[SCAN+rVV10] KAuTe2 (space group P4/mbm), (100) surface, 4.0 Å film: electron affinity = 3.94 eV
[PBEsol0] Ba2LaRuO6 (space group No. 2), Br-for-Ru substitution, substituted fraction x = 1/4 (remark: not the ground state): calculated widest band gap in the vicinity of the Fermi level = 2.110 eV, calculated HOMO-LUMO energy gap ΔE_HL = 2.110 eV, total spin moment m_s of the cell = 9 μ_B, largest local spin magnetic moment μ_spin = 1.890 μ_B
[hybrid DFT (HSE06)] ordered Hf0.25Ti0.75O2 (space group No. 8), neutral O vacancy defect (site 1 of 8), 36-atom host supercell (remark: doubtful): calculated widest band gap in the vicinity of the Fermi level = 3.049 eV, total spin moment m_s of the cell = 2 μ_B, largest local spin magnetic moment μ_spin = 0.759 μ_B
[vdW-DF] Ru2Co4Cu (space group No. 156), Al-for-Co substitution (site 6 of 8), 12.5% Al substitution: density of states N(E) averaged over approximately E_F ± 0.4 eV = 1.034 states/eV per atom, spin polarization around the Fermi energy = -29.42 %, total spin moment m_s of the cell = 10.02 μ_B, largest local spin magnetic moment μ_spin = 1.649 μ_B